compound; symmetry; case; functional; remark; result
zincblende indium monophosphide; -; v_P, charge 0, spin 1/2, about D2d symmetry, nucleus: P with 4 In at 2.56 Å, 6.54 Å from the atom with the most spin, mean of 8 alike; PBEsol on HSE06 geometries; "this charge is never the stable one; a mean over unlike nuclei or directions; the isotropic part lacks core polarization; in a test radical the isotropic part was over 25% off the all-electron value"; "A_iso(³¹P) 21.1 MHz; axial hyperfine parameter b of phosphorus-31 (with A∥ = a + 2b) 2.28 MHz"
exchange reaction MoO2Cl2(g) + AlH3(g) → MoH(O)2Cl(g) + AlH2Cl(g); -; -; transition-state theory with Eckart tunneling on ωB97M-V//ωB97X-D3(BJ); "not checked against measurements; in ωB97M-V at 300 °C it's limited by collisions, so only an upper bound; overstated, as the saddle lies below the reactants"; "log10 of the ratio of reaction rate to collision rate at 100 °C in the high-pressure limit 0.0; log10 of the ratio of reaction rate to collision rate at 200 °C in the high-pressure limit 0.0; log10 of the ratio of reaction rate to collision rate at 300 °C in the high-pressure limit -0.1; log10 of the ratio of reaction rate to collision rate at 400 °C in the high-pressure limit -0.3"
amorphous SiO2 with 4.1 OH/nm²; -; "band of the Si-H stretch of SiH3 bonded to O (the lower in wavenumber of 2 such; one mode per cell) at the reacting site after the step O-H* + SiH3(NiPr2) → O-SiH3* + HNiPr2, cell area 1.5 nm²"; PBEsol; "one small patch, and a learned potential made the glass; the product may have lower forms"; mean length of the bonds involved in the stretch 1.510 angstrom
clean Ru(0001) surface; -; "Si atom (in C5H16NSi2; bonded to N and 3 C) of reacted SiMe3(NHSiMe3) (split into C5H16NSi2 (on Ru) and CH3 (on Ru)), surface concentration Γ = 0.99 nm⁻²"; r2SCAN ΔSCF on r2SCAN+rVV10 geometries; "its lab check passed, but had no case like this; other products may be lower"; Si 2p3/2 BE (vs. EF, one-point calibration to experiment) 100.86 eV
Zn-substituted wurtzite AlN, 18.8% on cation sites, with 6.25% of N sites vacant to compensate; -; 0 GPa, Al39Zn9N45 quasirandom supercell, single configuration; HSE06; the same calculation in r2SCAN+rVV10 missed its lab check; "high-frequency dielectric constant perpendicular to the c axis 4.32; ε∞ (E ∥ c) 4.56"
amorphous MoO3 with 4.1 OH per nm² (a model of molybdenum's native oxide); -; "reaction [C4H9S]* + MoO2Cl2 → Cl* + [C4H9S]MoO2Cl at a full inhibitor layer of butanethiol (bound by BuSH + OH* → C4H9S* + H2O; 4.1 per nm²), 1.46 nm² cell, gas at 10 Pa"; transition-state theory on rev-vdW-DF2//r2SCAN+rVV10; "not checked against measurements; no saddle was found; one patch of a glass that a learned potential made; the products lie above the transition state; with estimated vibrations"; log10 of the reactive uptake coefficient at 400 °C -9.4
missing O atom near the interface of amorphous Al2O3 with amorphous SiO2; -; distance to interface 2 = 1.4 Å, in a-SiO2, nearest neighbors 1 × Al, 1 × Si; HSE06; "one site in one model; a metastable level; not converged with the cell's size; this method missed its lab check"; "(+1/0) charge transition level above the a-SiO2 VBM 2.88 eV; E_CBM(a-SiO2) − ε(+1/0) 4.59 eV"
dangling bond on an As atom bonded to three Ga, near the HfO2–GaAs(110) interface; -; 1.1 Å into GaAs from interface 2, bottom GaAs (110) face / HfO2; HISS; "one site in one model; the same calculation in HSE06 failed its lab check on Si and SiC"; 0/-1 CTL relative to the GaAs VBM 0.33 eV
carborundum; P63mc; 4H, uniaxial tensile stress along [2-1-10]; HSE06 on r2SCAN geometries; on a coarse k-mesh that may miss the band edges; bandgap at the r2SCAN peak stress 0.00 eV
InGaZnO4; P2/m; interstitial F, Ga and Zn ordered in rows, charge +2, spin 3/2, about Cs symmetry, nucleus: Zn with 5 O at 1.95 to 2.24 Å, 4.98 Å from the atom with the most spin, mean of 2 alike; HSE06; -; "⁶⁷Zn quadrupolar coupling constant CQ -7.37 MHz; quadrupole asymmetry parameter 0.35; Voronoi atomic spin population ρ 0.001 electrons; site-projected net spin of s character (PAW sphere) -0.006 electrons; p contribution to the site's PAW-sphere spin magnetisation -0.007 electrons; d-projected spin magnetization within the atom's PAW sphere 0.015 electrons"
gas-phase reaction HfCp2Cl2 + Si(OH)(NH2)3 → Hf(OSi(NH2)3)CpCl2 + CpH; -; "second reactant: a molecular model of a silanol on nitride; surface modeled: silicon nitride"; ωB97X-D3(BJ); -; "reaction entropy ΔSr (298 K, 1 bar) 6.4 J/(mol K); ΔZPE_rxn -5.2 kJ mol⁻¹"
non-polar orthorhombic (Pbcn) HfO2 with Gd on 3.12% of the cation sites, Sc on 3.12% of the cation sites and compensating vacancies on 1.56% of the O sites; -; stress-free, one quasi-random Hf30GdScO63 cell; r2SCAN; not checked against measurements; "shortest lattice parameter of the pseudocubic cell 4.934 angstrom; median of the three pseudocubic lattice parameters 5.223 angstrom; longest pseudocubic axis 5.701 angstrom"
isolated neutral Ag–In atom pair; -; pair potential normalized to the Coulomb repulsion of the bare nuclei, lowest electronic state obtained; scalar-relativistic r2SCAN; not checked against measurements; "interatomic screening function at 1.4 Å separation 0.00197; interatomic screening function at 1.5 Å separation 0.00134; interatomic screening function at 1.6 Å separation 0.000901; interatomic screening function at 1.8 Å separation 0.000355; interatomic screening function at 2 Å separation 8.17e-05; interatomic screening function at 2.2 Å separation -5.5e-05"
NH2/H-terminated Si(100)-(2×1) (one of each per dimer, all NH2 on the same side of the dimer row); -; "C atom (bonded to 3 H and In; one of 3 alike) of intact adsorbed InMe3, surface concentration Γ = 0.85 nm⁻²"; r2SCAN+rVV10; -; "C-H bond distance 1.09 angstrom; C-In bond distance 2.20 angstrom; vertical distance above the highest heavy atom of the adsorbate-free surface 1.7 angstrom"
isolated neutral H–Ge atom pair; -; lowest electronic state found, relative to the separated-atom limit; scalar-relativistic MP2; not checked against measurements; "energy relative to the separated atoms at R = 1.2 Å -0.889 eV; energy relative to the separated atoms at R = 1.3 Å -1.881 eV"
MoCp(CO)2(NO) adsorbed on Mo(111); -; -; rev-vdW-DF2; -; "internal Mo-H bond length of the adsorbate 2.17 angstrom; longest C-O bond length in the adsorbate 1.31 angstrom; internal Mo-N bond length of the adsorbate 2.13 angstrom; internal N-O bond length of the adsorbate 1.41 angstrom"
cobalt monoaluminide; Pm-3m; free-standing (110) slab, 1.2 nm thick,, 6 monolayers; r2SCAN on rescaled PBEsol geometries; not checked against measurements; "excess energy with respect to bulk at 0 K 0.286 eV per atom; energy relative to bulk, normalised to the nominal surface area (T = 0 K) 2.44 J/m^2"
gas-phase reaction NbOBr3 → NbOBr2 + Br; -; -; ωB97M-V//PBE0-D3(BJ); not checked against measurements; "bond dissociation enthalpy (BDE) at 298 K 350.3 kJ mol⁻¹; free energy change ΔG for the reaction at 298 K, 1 bar 305 kJ mol⁻¹; free energy change ΔG for the reaction at 500 K, 1 bar 275 kJ mol⁻¹; free energy change ΔG for the reaction at 700 K, 1 bar 244 kJ mol⁻¹"
elementary step SiClI* → SiCl* + I* on the Ru/Si-terminated (110) surface of RuSi in the CsCl structure type; -; -; optB88-vdW//rev-vdW-DF2; the same calculation in rev-vdW-DF2 missed its lab check; activation energy (Ea) relative to the adsorbed reactant state 0.07 eV
neutral hydrolysis of the B-F bond of [B(OH)F2-F]⁻ in water; -; 3 further explicit waters, in pure water, dissociative path; LC-ωPBE-D3(BJ)/SMD//B3LYP-D4; "this method missed its lab check; the change with temperature is unreliable; rough, as its top isn't a saddle"; "log10(k_Eyring/s⁻¹) per bond at 80 °C in pure water -2.3; log10(k_Eyring/s⁻¹) per bond at 160 °C in pure water -0.7"
layered hexagonal (held flat) GaN with Zr on 18.8% of the cation sites and compensating vacancies on 6.25% of the cation sites; -; stress-free, one quasi-random Ga36Zr9N48 cell; HSE06 on r2SCAN+rVV10 geometries; this method missed its lab check; computed band gap (counting any defect levels) 2.7 eV
complexation of [MoOCl2(H2O)3] by Cl⁻ in water that consumes H⁺ and yields [MoCl3(OH)(H2O)2] plus H2O; -; -; ωB97M-V/SMD//B3LYP-D4 with 12 explicit outer waters; not checked against measurements, and ωB97M-V/SMD's mean absolute error on binding constants is 1.8 log units; "log Keq at 25 °C -3.2; ΔG°_rxn(25 °C) 18.0 kJ mol⁻¹"
ZrO2:Sn (18.8 cat%) in the monoclinic P21/c phase; -; 0 GPa, Zr26Sn6O64 quasirandom supercell, single configuration; r2SCAN+rVV10; -; "average Z*_Born(Sn) 4.52 e; average Z*_Born(Zr) 5.27 e; average Z*_Born(O) -2.56 e"
wurtzite-structure GaN; -; (0001) film under +3% biaxial strain, lowest of the unconstrained polarization-reversal paths found, 48 f.u. reversed; r2SCAN+rVV10; -; "V‡ per cation site 23.93 Å³; transition-state c/a ratio 1.578; computed band gap (at the transition state) 1.9 eV"
gas-phase reaction SnH3I → SnH2I + H; -; -; a collision-limit estimate on PBE0-D3(BJ); not checked against measurements; "upper-bound log10 k(p→∞) at 200 °C, with k in s⁻¹ -15.1; upper-bound log10 k(p→∞) at 300 °C, with k in s⁻¹ -9.5; upper-bound log10 k(p→∞) at 400 °C, with k in s⁻¹ -5.5"
CuAl; C2/m; Cu excess of 0.2 at.%, monoclinic cell setting with β = 125°; PBEsol + transition-state theory with r2SCAN vibrations; "the same calculation in r2SCAN missed its lab check on diffusion in compounds; leaves out a mechanism that could be faster; a lower path may exist"; "activation energy for net-transport (non-tracer) diffusion of Al along the c axis at 300 °C 1.74 eV; log10 of the mass-transport (non-tracer) diffusion coefficient of Al along the c axis in cm²/s at 100 °C -25.4; log10 of the mass-transport (non-tracer) diffusion coefficient of Al along the c axis in cm²/s at 300 °C -17.3; log10 of the mass-transport (non-tracer) diffusion coefficient of Al along the c axis in cm²/s at 400 °C -15.0"
amorphous indium-gallium oxide (1:1 In:Ga); -; O atom (neighbours Ga at 1.85 Å (which has 5 O), In at 2.07 Å (5 O), In at 2.09 Å (6 O)), melt-quench model no. 2, without defects, 1 eV smearing, energy calibration from the experimental ZnO peak position; r2SCAN with half a core hole; "not checked against measurements; a learned potential made the glass"; "σ_peak (O K-edge absorption, 1st of 3 peaks) 0.92 Mb; X-ray absorption cross-section σ at the 2nd of 3 O K-edge peaks 0.93 Mb; O K-edge XAS peak height (absolute cross section, 3rd of 3 peaks) 0.54 Mb"
gaseous ReI5; -; name: rhenium pentaiodide; PBE0-D3(BJ)//ωB97X-D3(BJ); "not checked against measurements; probably a little low, as the bonds to iodine come out too short"; vertical electron affinity (VEA) 3.14 eV
gas-phase reaction Al(C2H5)3 + HCOOH → Al(C2H5)2(HCOO) + C2H6; -; -; CCSD(T)//ωB97X-D3(BJ); -; enthalpy change from reactants to products at 298 K -226.5 kJ mol⁻¹
gaseous VOBr2; -; name: dibromooxovanadium; ωB97M-V//ωB97X-D3(BJ); -; "E(cation//cation) − E(cation//neutral) -0.38 eV; E(anion//anion) − E(anion//neutral) -0.32 eV"
perovskite modification of NaTaO3; -; 0% biaxial strain in the (001) film plane, Pnma symmetry, pseudocubic axes a ≤ b, one domain, cell shape and volume fixed, 0 K; LDA; "the same calculation in r2SCAN+rVV10 missed its lab check; the soft mode is very sensitive to the pseudopotentials"; "lowest principal value of the static dielectric constant κ 95.2; intermediate principal static dielectric constant 111; largest principal component of the total (electronic + ionic) static dielectric tensor 122"
Al(acac) adsorbed on Rh(211); -; acac: acetylacetonate; r2SCAN+rVV10//rev-vdW-DF2; "the same calculation in rev-vdW-DF2 missed its lab check; the slab's lower magnetic state isn't used"; E_f (vs. Al(s), CH4(g), H2O(g), H2(g)) 0.89 eV